At the rev-vdW-DF2//r2SCAN+rVV10 level, the reaction InCl3(py)* + pyridine(g) → InCl3(py)2* (py = pyridine) at a top In atom (originally bonded to 5 O) on (111)-oriented bixbyite In$_2$O$_3$ with a clean surface (1.78 nm² supercell) (remark: not checked against measurements; a state may be metastable) shows a reaction energy of the ligand's uptake of -1.00 eV.
According to ωB97M-V//r2SCAN+rVV10, the reaction Ga(CH3COO)2* + F* + CH3COOH(g) → Ga(CH3COO)3* + HF(g) at a top Ga atom (originally bonded to 3 F and 2 O) on surface-fluorinated β-Ga$_2$O$_3$(010), 11.6 F nm⁻² (1.37 nm² supercell) (remark: not checked against measurements; a state may be metastable; the surface is metastable, as it has a lower form) has a reaction energy of the ligand's uptake of 0.23 eV.
According to ωB97M-V//r2SCAN+rVV10, the reaction Al* + DME(g) → Al(DME)* (DME = 1,2-dimethoxyethane) at a top Al atom (originally bonded to 3 O and 3 F) on fluorinated α-Al2O3(0001), with 15.3 F per nm² (1.37 nm² cell) (remark: not checked against measurements; a state may be metastable) has a reaction energy of the ligand's uptake of 0.01 eV.
According to ωB97M-V//r2SCAN+rVV10, the reaction Ga* + F* + Hacac(g) → Ga(acac)* + HF(g) at the added Ga atom (originally bonded to 6 F) on (01$\bar{1}$2) GaF$_3$ with one additional GaF$_3$ unit (2.01 nm² supercell) (remark: not checked against measurements) has a reaction energy of the ligand's uptake of -0.98 eV.
At the HSE06-D3(BJ)//r2SCAN+rVV10 level, the reaction Al(acac)2* + F* + Sn(acac)2(g) → Al(acac)3* + SnF(acac)(g) at a top Al atom (originally bonded to 5 F) on amorphous AlF$_3$ (a-AlF$_3$) (1.39 nm² supercell) (remark: not checked against measurements; a state may be metastable; crowded by its periodic images; one site of one small amorphous model) shows a reaction energy of the ligand's uptake of 0.43 eV.
According to HSE06-D3(BJ)//r2SCAN+rVV10, the reaction Zr* + F* + CH3OH(g) → Zr(OCH3)* + HF(g) at a top Zr atom (originally bonded to already come out onto the surface, 6.4 Å from its site, and has 6 F) on surface-fluorinated monoclinic ZrO$_2$($\bar{1}$11) (F coverage: 18.0 atoms/nm²) (with surface reconstruction, 1.33 nm² surface cell) (remark: not checked against measurements; includes a rearrangement of the surface; the surface has many rebuilt forms, and lower ones may exist; the surface is metastable, as it has a lower form) has a reaction energy of the ligand's uptake of 0.30 eV.
At the HSE06-D3(BJ)//r2SCAN+rVV10 level, the reaction Al* + F* + C2H6(g) → Al(C2H5)* + HF(g) at a top Al atom (originally bonded to 4 F and 2 O) on amorphous AlOF (in a rebuilt form of the surface, 1.39 nm² cell) (remark: not checked against measurements; one site of one small amorphous model) shows a reaction energy of the ligand's uptake of 2.01 eV.
At the RPBE//r2SCAN+rVV10 level, the reaction Sc(OCH3)* + F* + Si(CH3)3(OCH3)(g) → Sc(OCH3)2* + SiF(CH3)3(g) at a top Sc atom (originally bonded to 5 F) on ScF$_3$(100), fivefold site (1.62 nm² supercell) (remark: not checked against measurements) shows a reaction energy of the ligand's uptake of 0.31 eV.